MgTl2SiTe2Se2 (C2) was studied in DFT (PBEsol), where its effective mass of electrons equals 0.26 m_e.
Within DFT-LDA, Be3HgTe2S2 (Cmm2) is found to have an effective mass of electrons of 0.15 m_e.
Within PBEsol+D3(BJ), orthorhombic RbK₂Cs₃S₆ (No. 44) is found to have an effective mass of electrons of 0.80 m_e.
triclinic BSeS (No. 2) was studied in rVV10, where its effective mass of electrons equals 1.74 m_e.
Within r2SCAN meta-GGA, rhombohedral Cd₂Mg₂Se₃Te (No. 160) is found to have an effective mass of electrons of 0.16 m_e.
An atomically thin sheet of rhombohedral ordered Hf₀.₂₅Zr₀.₇₅Se₂ (No. 166) (3 layers) was studied in HISS+SOC, where its effective mass of electrons equals 0.35 m_e.
Cs2CoS2F (P-3m1) was studied in r²SCAN+rVV10 (remark: doubtful: a label or description may not fit the structure that was computed), where its effective mass of electrons equals 1.02 m_e.
Within PBEsol+D3, monoclinic InLuI₆ (No. 5) is found to have an effective mass of electrons of 0.96 m_e.
Within DFT (PBEsol), monoclinic Zn₂Cd₃MgTe₃Se₃ (No. 8) is found to have an effective mass of electrons of 0.08 m_e.
trigonal RhLiKF₆ (No. 149) was studied in r2SCAN meta-GGA (remark: doubtful), where its effective mass of electrons equals 7.08 m_e.
rhombohedral HgK₂Cs₂Sb₂ (No. 166) was studied in DFT-LDA, where its effective mass of electrons equals 0.26 m_e.
Within rVV10, monoclinic bismuth selenoiodide (BiSeI) (No. 11) is found to have an effective mass of electrons of 0.20 m_e.
SnHfS3 (Pnma) was studied in r2SCAN meta-GGA, where its effective mass of electrons equals 0.69 m_e.
Within HSE06 hybrid DFT, tetragonal Mg₄RbCs₃P₄ (No. 107) is found to have an effective mass of electrons of 0.28 m_e.
rhombohedral HgSnCs₂Br₆ (No. 148) was studied in r²SCAN+rVV10 (remark: doubtful), where its effective mass of electrons equals 0.20 m_e.
Within DFT (PBEsol), monoclinic In₂Ag₂S₃O (No. 6) is found to have an effective mass of electrons of 0.17 m_e.
Sb6S4Te5 (Cm) was studied in mBEEF (remark: doubtful: the result may have an error that comes from the set-up or the analysis), where its effective mass of electrons equals 0.20 m_e.
An atomically thin sheet of rhombohedral Bi₂CaO₄ (No. 166) (1 layer) was studied in rev-vdW-DF2 (remark: doubtful), where its effective mass of electrons equals 1.95 m_e.
Within mTASK, Bi2S2Te (R3m) is found to have an effective mass of electrons of 0.31 m_e.
Within r²SCAN+SOC, monoclinic ZrKSe₂F (No. 11) (remark: doubtful) is found to have an effective mass of electrons of 0.78 m_e.
Within HISS+SOC, HgTl4S2 (P-1) (remark: doubtful) is found to have an effective mass of electrons of 0.22 m_e.
monoclinic Cu₂MgSiSe₃Te (No. 8) was studied in DFT (PBEsol), where its effective mass of electrons equals 0.11 m_e.
Within r²SCAN+D3(BJ)-ATM, monoclinic YCaO₂Cl (No. 12) is found to have an effective mass of electrons of 0.46 m_e.
Within BLYP, hexagonal NaRb₂P (No. 194) (remark: doubtful: the gap is so narrow that the bands may be inverted) is found to have an effective mass of electrons of 0.10 m_e.